Computed values

Compound	Symmetry	System	Functional	Frequency at 50% cumulative lattice thermal conductivity [1/cm]	Frequency at 90% cumulative lattice thermal conductivity [1/cm]
orthorhombic MgB₂C₂	Cmce	calculated at 600 K	r2SCAN	543	916
orthorhombic chromium(II) oxide (CrO)	Cccm	calculated at 600 K	r²SCAN+U	92	233
triclinic BaAu₂SnSe₃S	P1	calculated at 300 K	r²SCAN+rVV10	24	65
rhombohedral Ca₃RhO₆	R-3	calculated at 300 K	r2SCAN	65	150
rhombohedral ordered Ga₀.₅Al₁.₅O₃	R-3	calculated at 600 K	r2SCAN	114	390
monoclinic lithium indium diphosphate (LiInP₂O₇)	P2₁	calculated at 600 K	r2SCAN	49	184
tetragonal CdIn₂SnAs₄	I-42m	calculated at 600 K	r²SCAN+rVV10	30	78
Sr3InRhO6	R-3c	at 600 K	r2SCAN	69	210
trigonal SnSb₄Te₇	P-3m1	calculated at 300 K	r²SCAN+rVV10	35	109
orthorhombic LiFeSe₄O₁₀	Pnc2	calculated at 300 K	r²SCAN+U	47	123
tetragonal MgMn₂F₆	P4₂/mnm	calculated at 300 K	r²SCAN+U	76	203
CaNb2O3(PO4)2	C2/c	at 300 K	r2SCAN	67	275
tetragonal HgBeS₂	I-42d	calculated at 600 K	r2SCAN	45	221
orthorhombic calcium hydrogen difluoride (Ca(HF₂)₂)	Fddd	calculated at 300 K	r2SCAN	84	228
tetragonal MgP	P4₂/mnm	calculated at 300 K	r2SCAN	75	187
orthorhombic Dy₃GaS₆	Cmc2₁	calculated at 300 K	r2SCAN	38	85